First-principles data

compound	space group	theory	n_∞	electronic contribution to the dielectric constant	index of refraction at 589 nm	zero-frequency electronic birefringence Δn(0)	optical anisotropy Δn (589 nm)	threshold energy for direct absorption of 1 per micrometer [eV]
LiLaCe2N4	Cmcm	r2SCAN shifted to the HSE06 gap	2.91	8.47	3.37	0.121	0.214	2.27